According to Stillinger-Weber (force field), Zn2HgCdS4 (P3m1) (-3% (0001) biaxial strain) has an E_strain of 17.38 meV/atom and a half-trace of the in-plane stress tensor (compression negative) of -3.941 GPa. According to PBE, Zn5S2Se2Te (R3m) (+1.6% (10-10) biaxial strain) has an E_strain of 3.675 meV/atom and a half-trace of the in-plane stress tensor (compression negative) of 1.653 GPa. At the r²SCAN level, an atomically thin sheet of GST-124 (uniaxial strain of +1% in the sheet plane, transverse to the shortest primitive vector) shows an E_strain of 0.526 meV/atom and a uniaxial membrane stress (negative in compression) of 0.854 N/m. At the PBE level, CdMg (P3m1) (+4.5% equibiaxial strain in (0001), other strain components zero) (remark: doubtful) shows an E_strain of 20.64 meV/atom. According to LDA, AlZnScO4 (R3m) (+1.5% (0001) biaxial strain) has an E_strain of 4.453 meV/atom and a half-trace of the in-plane stress tensor (compression negative) of 4.656 GPa. At the PBE level, GaAlWO6 (P-421m) (+1% biaxial strain in the (001) plane) shows an E_strain of 1.897 meV/atom and a half-trace of the in-plane stress tensor (compression negative) of 3.513 GPa. At the GFN1-xTB (tight binding) level, fluorite-type CoSi2 (Fm-3m) (-1.5% uniaxial strain along [110]) shows an E_strain of 1.044 meV/atom and a uniaxial tensile stress (negative in compression) of -1.640 GPa. According to PET-OMat-S (machine-learned potential), NbZrHf2O8 (Amm2) (+1.5% strain along [100], no Poisson relaxation) has an E_strain of 2.679 meV/atom and a uniaxial tensile stress (negative in compression) of 5.105 GPa. At the CHGNet 0.3.0+D3(BJ) (machine-learned potential) level, SnZrPb2O6 (R3m) (ε_[0001] = -2.25%, uniaxial) shows an E_strain of 2.372 meV/atom and a uniaxial tensile stress (negative in compression) of -2.407 GPa. At the PBE level, RuNiSnSi (Pmn21) (+2.4% biaxial strain in the (100) plane, other dimensions held) (remark: doubtful) shows an E_strain of 15.52 meV/atom. At the CHGNet 0.3.0 (machine-learned potential) level, Gd2SiMoO8 (I-4) (-0.75% (001) biaxial strain) shows an E_strain of 1.010 meV/atom and a half-trace of the in-plane stress tensor (compression negative) of -1.746 GPa. At the r²SCAN level, InYN2 (P2_1/m) (+1.5% (010) biaxial strain) shows an E_strain of 5.807 meV/atom and a half-trace of the in-plane stress tensor (compression negative) of 4.537 GPa. At the PBEsol level, Zn5Hg2S6Te (R3m) (+2% (0001) biaxial strain) shows an E_strain of 5.203 meV/atom and a half-trace of the in-plane stress tensor (compression negative) of 2.145 GPa. At the PBE level, CsPbBr2Cl (P4/mmm) (+1% biaxial strain in the (110) plane) shows an E_strain of 0.718 meV/atom and a half-trace of the in-plane stress tensor (compression negative) of 0.302 GPa. According to LAK, GaAl3N4 (Pm-3m) (+2.25% (001) biaxial strain) has an E_strain of 11.18 meV/atom and a half-trace of the in-plane stress tensor (compression negative) of 9.629 GPa. At the PW91 level, CuNa2LiSe2 (P-6m2) (-1% (0001) biaxial strain) shows an E_strain of 1.496 meV/atom and a half-trace of the in-plane stress tensor (compression negative) of -1.175 GPa.